DFT results

Compound & System & Method & Remark & Result \\
\hline
amorphous SiO$_2$ after drying, with exposed, strained Si and a free OH coverage of 1.4 per nm² & reaction Ru(tmm)(CO)3 → Ru(tmm)(CO)2* + CO (Ru(tmm)(CO)3 = tricarbonyl(trimethylenemethane)ruthenium), 1.45 nm² cell, gas at 10 Pa & transition-state theory on r2SCAN+rVV10 & this method missed its lab check on sticking probabilities; a lower path may exist; one patch of a glass that a learned potential made; the slab has a lower form; with estimated vibrations & log10 of the net rate per site in s⁻¹ at 150 °C, for this reaction in the absence of competing ones -15.1; log10 of the net rate per site in s⁻¹ at 250 °C, for this reaction in the absence of competing ones -12.4; log10 of the net rate per site in s⁻¹ at 350 °C, for this reaction in the absence of competing ones -10.5; log10 of the net rate per site in s⁻¹ at 450 °C, for this reaction in the absence of competing ones -9.2 \\
amorphous Al$_2$O$_3$ film surface with an areal OH density of 7.2/nm² & reaction Hhfac → hfac* + H* (by O-H scission; Hhfac = hexafluoroacetylacetone (enol)), 1.11 nm² cell, gas at 10 Pa & transition-state theory on rev-vdW-DF2//r2SCAN+rVV10 & this method missed its lab check on sticking probabilities; no saddle was found; one patch of a glass that a learned potential made; the path is probably at a poor site; the product can fall back, so it assumes a further step that takes 1 s; the slab has a lower form; with estimated vibrations & log10 of the net rate per site in s⁻¹ at 150 °C, for this reaction in the absence of competing ones -8.1; log10 of the net rate per site in s⁻¹ at 250 °C, for this reaction in the absence of competing ones -9.5; log10 of the net rate per site in s⁻¹ at 350 °C, for this reaction in the absence of competing ones -10.4; log10 of the net rate per site in s⁻¹ at 450 °C, for this reaction in the absence of competing ones -11.1 \\
bare W(110) & reaction [O]* + MoCl5 → Cl* + [O]MoCl4 at a full inhibitor layer of butanoic acid (bound by nPrCOOH → C4H7O* + O* + ½ H2; 4.0 per nm²), 1.48 nm² cell, gas at 10 Pa & transition-state theory on rev-vdW-DF2//r2SCAN+rVV10 & not checked against measurements; an unconfirmed saddle; with estimated vibrations & log10 of the net rate per site in s⁻¹ at 250 °C, for this reaction in the absence of competing ones -2.5; log10 of the net rate per site in s⁻¹ at 400 °C, for this reaction in the absence of competing ones -1.2; log10 of the net rate per site in s⁻¹ at 550 °C, for this reaction in the absence of competing ones -0.3 \\
bare Ru(0001) & reaction Ru(dmbd)(CO)3 → Ru(dmbd)(CO)2* + CO* (Ru(dmbd)(CO)3 = tricarbonyl(2,3-dimethylbutadiene)ruthenium) at a full inhibitor layer of butylphosphonic acid (bound by BuPO3H2 → PC4H10O3* + ½ H2; 5.7 per nm²), less one molecule per cell,, 1.57 nm² cell, gas at 10 Pa & transition-state theory on r2SCAN+rVV10 & not checked against measurements; from a constrained structure, not a true saddle; the final products' energy is unknown; the reference layer relaxed to a lower form; the top may be a constrained point on the way into the layer; with estimated vibrations & log10 of the net rate per site in s⁻¹ at 150 °C, for this reaction in the absence of competing ones -32.7; log10 of the net rate per site in s⁻¹ at 250 °C, for this reaction in the absence of competing ones -26.9; log10 of the net rate per site in s⁻¹ at 350 °C, for this reaction in the absence of competing ones -23.0 \\
amorphous Si$_3$N$_4$ with 4.3 NH$_2$ and 4.3 NH per 100 Å² of surface & reaction [C5H7O2]* + RuO4 → [C5H7O2]O2RuO2* at a full inhibitor layer of acetylacetone (enol) (bound by Hacac + NH2* → C5H7O2* + NH3; 3.4 per nm²), 1.16 nm² cell, gas at 10 Pa & transition-state theory on r2SCAN+rVV10 & not checked against measurements; its edge-sharing tetrahedra may be unusually reactive; one patch of a glass that a learned potential made; the product can fall back, so it assumes a further step that takes 1 s; the slab has a lower form; with estimated vibrations & log10 of the net rate per site in s⁻¹ at 150 °C, for this reaction in the absence of competing ones 3.3; log10 of the net rate per site in s⁻¹ at 250 °C, for this reaction in the absence of competing ones 2.8; log10 of the net rate per site in s⁻¹ at 350 °C, for this reaction in the absence of competing ones 1.8 \\